Computed values

Compound & Space group & System & Theory & Remark & Theoretical band gap [eV] & measured \\
\hline
calcite-type gallium borate & - & -0.5% uniaxial deformation along [1-100] & DFT (LDA) & - & 4.09 & - \\
ScBi & Fm-3m & at 16 GPa & DFT (PBE) & - & 0.00 & - \\
BiSb3Se3Te3 & - & two-dimensional crystal, strained +2.4% along both in-plane axes & HSE06@PBE & - & 0.82 & - \\
SnSiO4 & Cmmm & +1.5% biaxial strain in the (010) plane & DFT (LDA) & - & 1.72 & - \\
YNbO4 & Cmmm & at 7.5 GPa & PBE0 & - & 4.53 & YNbO4 (C2/c) at ambient pressure: optical gap 4.1 eV (absorbance spectrum) \\
SnGeTi2O8 & Pmmm, No. 47 & - & hybrid DFT (HSE06) & - & 3.05 & - \\
SbSe & P63/mmc & - & DFT (PBEsol) & - & 0.00 & - \\
NaMnO2 (sodium manganese dioxide) & C2/m, No. 12 & using the NaNiO2 cell parameters & DFT (r2SCAN) & - & 0.91 & - \\
Ru4Ge3Si & R3, No. 146 & ε_biax = -0.75% in the (0001) plane & HSE06@PBE & doubtful: the k-points may have missed a band edge, or a crossing of bands & 0.37 & - \\
SnWO5 & I4mm, No. 107 & - & revPBE & - & 2.09 & - \\
CoAg & R-3m, No. 166 & under 6 GPa & DFT (PBEsol) & - & 0.00 & - \\
ZnGeO2 & Pnma & - & HSE06@PBE & - & 1.95 & - \\
TlBiI4 & Cmmm, No. 65 & - & GW (G₀W₀@PBE) & - & 1.64 & - \\
PbSrFeBiO6 & F-43m, No. 216 & under 4 GPa & optB86b-vdW & - & 0.00 & - \\
Mn2AlO4 & Imma, No. 74 & - & HSEsol & - & 0.00 & - \\
PbCdSe2 & R3m, No. 160 & - & DFT (LDA) & - & 0.97 & - \\